Simulation summary

ordered MgS0.25Se0.25Te0.5 [P-42m] (biaxially strained by +1% in the (001) plane) was studied in HSE06@PBE, where its calculated Eg (direct) equals 2.666 eV.